DFT results

According to HISS, L12 AuPd3 (remark: without LO-TO splitting) has a highest-frequency Γ mode without LO–TO splitting of 202 cm⁻¹. At the MACE-MPA-0 (machine-learned potential) level, ZrTa2MoSi2 (Cm, monoclinic) (remark: without LO-TO splitting) shows a highest-frequency Γ mode without LO–TO splitting of 309 cm⁻¹. At the DFT-PBEsol level, ZrPd2Ga (Fm-3m, cubic) (remark: without LO-TO splitting) shows a highest-frequency Γ mode without LO–TO splitting of 183 cm⁻¹. According to DFT-PBEsol, TiW5Sb2 (P-4m2, tetragonal) (remark: without LO-TO splitting) has a highest-frequency Γ mode without LO–TO splitting of 320 cm⁻¹. According to DFT (LDA), NbMo3 (P4/mmm, tetragonal) (remark: without LO-TO splitting) has a highest-frequency Γ mode without LO–TO splitting of 276 cm⁻¹. According to DFT-r2SCAN, Mg2CdZn3O6 (P3m1, trigonal) (-1.6% biaxial strain in the (10-10) plane) (remark: without LO-TO splitting) has a highest-frequency Γ mode without LO–TO splitting of 645 cm⁻¹. At the DFT-r2SCAN level, Mg3Mn2HgSe6 (P3m1, trigonal) (on the lattice of Mg3Mn2HgS6) (remark: without LO-TO splitting) shows a highest-frequency Γ mode without LO–TO splitting of 370 cm⁻¹. At the DFT-PBEsol level, CsAuMgTe2 (Cmme) (-1.5% biaxial strain in the (010) plane) (remark: without LO-TO splitting) shows a highest-frequency Γ mode without LO–TO splitting of 287 cm⁻¹. At the DFT-HSE06 level, AuIn2 (I4/mcm, tetragonal) (remark: doubtful: differences from other cells or methods may come from unequal k-meshes, smearings or other settings; without LO-TO splitting) shows a highest-frequency Γ mode without LO–TO splitting of 145 cm⁻¹. At the PBEsol+SOC level, Hg3AsClI2 (Pm) (remark: without LO-TO splitting) shows a highest-frequency Γ mode without LO–TO splitting of 221 cm⁻¹. According to DFT-r2SCAN, Ba4PtP (P2/m, monoclinic) (+0.5% biaxial strain in the (010) plane) (remark: without LO-TO splitting) has a highest-frequency Γ mode without LO–TO splitting of 208 cm⁻¹. At the PET-MAD-S 1.6 (machine-learned potential) level, BaTiN2 (I-42d, tetragonal) (remark: without LO-TO splitting) shows a highest-frequency Γ mode without LO–TO splitting of 821 cm⁻¹.